DFT results

BP (F-43m) with Si on 6.25% of the P sites (2.7×10²¹ cm⁻³) (periodic array of neutral dopants, at the undoped r2SCAN lattice, no spin-orbit coupling) was studied in r2SCAN meta-GGA (remark: the same calculation in HSE06 missed its lab check), where its optical effective mass of the undoped host at the same hole concentration in the rigid-band approximation equals 0.446 m_e and its bare plasma energy for the same number of holes in the rigid bands of the undoped host equals 2.88 eV.
The reaction O-H* + Sn(NEtMe)4 → O-Sn(NEtMe)3* + HNEtMe (first ligand exchange) on hydroxylated rutile-phase SnO2(110) bearing 4.7 terminal and 4.7 bridging OH groups per nm² (1.29 nm² cell) was studied in RPBE//r²SCAN+rVV10 (remark: r2SCAN+rVV10 missed its lab check on barriers; a barrierless path may exist; a lower path may exist; other bonds change too; sensitive to the slab's thickness), where its energetic span δE, max(Ej − Ei) with state j after state i, desorption included equals 0.82 eV.
Within HSE06 on r²SCAN geometries, an O atom (bonded to 1 Ga and 3 Zn; 2.92 Å from the defect) at interstitial H (charge -1; as H on metal; nearest metals Zn at 1.6 Å, Ga at 1.8 Å, Zn at 2.9 Å, Ga at 3.0 Å and Ga at 3.3 Å) in amorphous In-Ga-Zn-O (In:Ga:Zn = 1:1:2) (remark: such values missed their lab check; a learned potential made the glass; usually not the lowest form at this charge; includes a lasting rearrangement of the glass) is found to have an electric quadrupole coupling constant C_Q of the O-17 nucleus of -2.41 MHz.
diffusion of the pair of substitutional Cu and a vacancy on Si sites along the Σ11 (113)[1-10] symmetric tilt grain boundary in fluorite NiSi2 was studied in DFT (PBEsol) (remark: not checked against measurements), where its ΔE_seg (reference: same defect in bulk NiSi2, negative = segregation favored) equals 0.22 eV.